La2Pd2O5 (space group P42/m), (110) surface, 9.4 Å film by GGA-PBEsol => calculated minimum direct band gap 0.911 eV
chalcopyrite ZnSnN2 by HSE06 hybrid DFT => calculated minimum direct band gap 1.231 eV
(100)-oriented Sr2HfSnO6 surface (space group I4/m, No. 87), 5.7 Å film by PBE0@PBE => calculated minimum direct band gap 5.396 eV
ZnInNO (space group Pca2_1, No. 29) by r2SCAN+D3(BJ)-ATM => calculated minimum direct band gap 0.531 eV
(010)-oriented Ca2CdSb2 surface (space group Cmc2_1, No. 36), 8.6 Å film by HSE12+SOC => calculated minimum direct band gap 1.092 eV
Sc2CF2 (space group R-3m, No. 166), sheet, 2 layers by HSE06+D3 => calculated minimum direct band gap 2.406 eV
LiCaSb (space group Pnma), (001) surface, 4.1 Å film by WC => calculated minimum direct band gap 1.846 eV
(100)-oriented Zn2AlNO2 surface (space group Cmc2_1, No. 36), 14.2 Å film by N12-SX => calculated minimum direct band gap 3.583 eV